Calculated properties

We ran r²SCAN+D3(BJ) on a tungsten-on-molybdenum substitution (next to 5 Se and 1 Te) in NbMo₃Se₇Te (P1) (substituted fraction x = 1/6) and found that its ΔE_sub is 0.44 eV.

We ran r2SCAN on Ca₄PBr₅ (C2/m) and found that its heat of formation is -2.22 eV atom⁻¹.

When the (010) surface of FeCo2B (Pnma) (13.0 Å film) is calculated with PBEsol, the surface energy per unit area is 3.31 J/m2.

We ran PBEsol on TaNbMoP₃ (Amm2) and found that its calculated electronic band gap is 0.00 eV.

We ran r2SCAN on the (100) surface of Pd4AuSn (C2/m) (12.5 Å film) and found that its surface energy per unit area is 1.47 J/m2.

We ran PBEsol on the Cd₃Hg₂S₄Te(100) surface (Imm2) (d_slab = 8.5 Å) and found that its ionization potential (IP) is 5.34 eV.

When Cd₄Pt₄SiGe₃ (Pm) is calculated with OFR2 (remark: doubtful: it includes the strain energy of another functional's geometry), the heat of formation is -0.33 eV atom⁻¹.

When a silicon-on-phosphorus substitution (site 3 of 3) in In₂NP (Cm) (substituted fraction x = 1/9) is calculated with HSE06, the ΔE_sub is 2.16 eV.

When Ta₄VCrC₄ (R3̄m) is calculated with r2SCAN, the density of states within about 0.4 eV of the Fermi energy is 0.378 states/eV per atom, the spin polarization ratio near the Fermi energy is 18.38 % and the largest single-site spin moment (m_max) is 2.153 Bohr magnetons.

When a neutral C interstitial in ZrBi (P213) (32-atom cell) is calculated with r2SCAN, the density of states within about 0.4 eV of the Fermi energy is 0.437 states/eV per atom.

When neutral antisite germanium on the zirconium sublattice (site 1 of 2) in Zr₂TiGeO₈ (P1) (36-site supercell, all Δμ = 0 relative to the elemental phases) is calculated with AM05 (remark: doubtful: it includes the strain energy of another functional's geometry), the formation enthalpy is 5.47 eV.

When In2W3O12 (Pbcn) is calculated with HSE06, the heat of formation is -2.02 eV atom⁻¹.